Formula; Case; Method; Remark; Result
H-terminated Si(100)-(2×1) (one H per dimer atom); "C atom (in C4H9O; bonded to 2 H, O and C) of reacted butanal (turned into C4H9O (with H from the slab, on Si)), adsorbate coverage of 0.85 per nm²"; PBEsol ΔSCF on r²SCAN+rVV10 geometries; "not checked against measurements; other products may be lower"; core-level C 1s binding-energy shift (relative to C bonded to H, O and C in gaseous butanal) -2.93 eV
clean CoSi₂(111) with the surface stacking sequence Si/Co/Si; C atom (bonded to 2 H, C and Al, and to Co of the surface) of intact adsorbed AlEt3, adsorbate coverage of 0.91 per nm²; RPBE ΔSCF on r²SCAN+rVV10 geometries; "not checked against measurements; at best metastable, as a reacted form is lower"; core-level C 1s binding-energy shift (relative to C bonded to 2 H, C and Al in gaseous AlEt3, after adding the adsorbate-free surface's work function) -0.27 eV
Si0.5Ge0.5(100)-(2×1), with one H on each dimer atom; "C atom (in C2H5; bonded to 2 H and C, and to Si of the surface) of reacted AlEt3 (split into C4H10Al (on Ge) and C2H5 (on Si)), coverage 0.82 per nm²"; PBEsol ΔSCF on r²SCAN+rVV10 geometries; "not checked against measurements; one random arrangement of the alloy; other products may be lower"; XPS chemical shift of C 1s with respect to C bound to 2 H, C and Al in gaseous triethylaluminium -0.01 eV
bare Mo(110) slab; "C atom (bonded to 3 C and Ru; C-C 1.41 to 1.50 Å, C-Ru 2.20 Å; one of 2 alike) of intact adsorbed (2,4-dimethylpentadienyl)(ethylcyclopentadienyl)ruthenium, adsorbate coverage of 0.89 per nm²"; PBEsol ΔSCF on r²SCAN+rVV10 geometries; "not checked against measurements; partly dissociated, with a bond stretched by over 18%"; core-level C 1s binding-energy shift (relative to C bonded to 3 C and Ru in gaseous Ru(EtCp)(dmpd), 1.43, 1.43, 1.51 and 2.15 Å from its heavy neighbours, after adding the adsorbate-free surface's work function) -0.63 eV
OH-terminated α-cristobalite SiO₂(101) bearing 4.9 single Si–OH groups per square nanometer; "C atom (bonded to 3 H and C; one of 5 alike) of intact adsorbed Nb(OEt)5, adsorbate coverage of 0.61 per nm²"; HSE06 ΔSCF on r²SCAN+rVV10 geometries; not checked against measurements; core-level C 1s binding-energy shift (relative to C bonded to 3 H and C in gaseous Nb(OEt)5) -0.55 eV
beta-Si₃N₄ (0001) (clean surface); "C atom (in C3H9Si; bonded to 3 H and Si, and to Si of the surface) of the adsorbed product of the step SiMe3(NMe2) → SiMe3* + NMe2*, adsorbate coverage of 0.67 per nm²"; HSE06 ΔSCF on r²SCAN+rVV10 geometries; "not checked against measurements; the surface is metastable, as it has a lower form; the product may have lower forms"; EB(C 1s) − EB(C 1s of C bonded to 3 H and one Si in SiMe3(NMe2) gas) 0.72 eV
hydroxylated monoclinic HfO₂(-111) surface (2.3 terminal OH/nm², 2.3 bridging OH/nm²); "C atom (in C6H18N3Zr; bonded to 3 H and N; one of 6 alike) of the adsorbed product of the step O-H* + Zr(NMe2)4 → O-Zr(NMe2)3* + HNMe2, adsorbate coverage of 0.76 per nm²"; r²SCAN ΔSCF on r²SCAN+rVV10 geometries; "not checked against measurements; the product may have lower forms"; "ΔEb(C 1s) vs. gas-phase Zr[N(CH3)2]4 (C bonded to 3 H and N) -0.28 eV; C 1s core-level shift in the initial-state approximation, referenced to C with 3 H and one N as bonded neighbors in gaseous Zr[N(CH3)2]4 0.53 eV; final-state (screening) part of the C 1s shift (relative to C bonded to 3 H and N in gaseous Zr(NMe2)4) -0.81 eV"
O-precovered Ru(0001) (0.25 ML, hcp sites, 2×2); C atom (bonded to 3 H and S) of intact adsorbed MeSH, adsorbate coverage of 0.99 per nm²; RPBE ΔSCF on r²SCAN+rVV10 geometries; not checked against measurements; core-level C 1s binding-energy shift (relative to C bonded to 3 H and S in gaseous MeSH, after adding the adsorbate-free surface's work function) -1.68 eV
hydroxylated wurtzite ZnO(0001) (5.6 bridging OH/nm²); "C atom (in C2H6GaO; bonded to 3 H and C) of the adsorbed product of the step O-GaEt2* + H2O → O-GaEt(OH)* + C2H6 (earlier: GaEt3 binds at O-H and loses Et as C2H6), adsorbate coverage of 0.92 per nm²"; r²SCAN ΔSCF on r²SCAN+rVV10 geometries; "not checked against measurements; the slab has an unscreened polarization field; the product may have lower forms"; "shift in carbon 1s binding energy from that of carbon bonded to 3 H and one C in gaseous triethylgallium (TEG) -1.79 eV; initial-state part of the C 1s shift (relative to C bonded to 3 H and C in gaseous GaEt3) -0.93 eV; final-state (screening) part of the C 1s shift (relative to C bonded to 3 H and C in gaseous GaEt3) -0.86 eV"
p(2×2) asymmetric-dimer reconstruction of clean Ge(100); "C atom (in C6H18HfN3; bonded to 3 H and N; one of 6 alike) of the adsorbed product of the step Hf(NMe2)4 → Hf(NMe2)3* + NMe2*, adsorbate coverage of 0.78 per nm²"; r²SCAN ΔSCF on r²SCAN+rVV10 geometries; "not checked against measurements; the product may have lower forms"; "C 1s XPS chemical shift vs. C bonded to 3 H and one N in gaseous tetrakis(dimethylamido)hafnium -0.36 eV; initial-state contribution to the C 1s core-level shift relative to C bonded to 3 H and N in gas-phase Hf(NMe2)4 1.44 eV; final-state contribution to the C 1s binding energy shift relative to C bonded to 3 H and N in gas-phase Hf(NMe2)4 -1.80 eV"
MgO(111) (hydroxylated, bridging OH: 13.1 nm⁻²); "C atom (bonded to 3 H and Al; one of 3 alike) of intact adsorbed AlMe3, adsorbate coverage of 1.09 per nm²"; r²SCAN ΔSCF on r²SCAN+rVV10 geometries; not checked against measurements; "C 1s BE shift from the vapor-phase AlMe3 value for C with bonds to 3 H and Al -3.07 eV; initial-state component of the C 1s chemical shift with respect to C with one Al and 3 H neighbours in trimethylaluminium vapour -2.17 eV; final-state (screening) part of the C 1s shift (relative to C bonded to 3 H and Al in gaseous AlMe3) -0.90 eV"
amorphous Al₂O₃ with 7.2 OH groups/nm²; C atom (bonded to 2 O and C) of intact adsorbed acetic acid, adsorbate coverage of 0.90 per nm²; HSE06 ΔSCF on r²SCAN+rVV10 geometries; "not checked against measurements; one small patch, and a learned potential made the glass; the surface is metastable, as it has a lower form; less sure, as electrons probably drifted into a level that the hole pulls down"; C 1s core-level shift with respect to C bound to 2 O and another C in gaseous AcOH -0.02 eV